PET-MAD-S 1.6 (machine-learned potential) predicts that tetragonal IrPtSn4 [P4/mmm, No. 123] has a Hill-averaged shear modulus GH of 32.33 GPa, an E_VRH of 87.09 GPa, a stiffness matrix element C11 of 136.4 GPa, a stiffness matrix element C12 of 77.11 GPa, a stiffness matrix element C13 of 71.07 GPa and a stiffness matrix element C33 of 142.6 GPa. MACE-MPA-0 (machine-learned potential) gives monoclinic Co2Pt2NiAl [C2/m, No. 12] a Hill-averaged shear modulus GH of 79.49 GPa, an E_VRH of 211.6 GPa, a ν (Hill average) of 0.331, a longitudinal sound speed in the polycrystalline material of 5.011 km/s, a vt (polycrystal) of 2.519 km/s and a θD from the mean sound velocity of 356.6 K.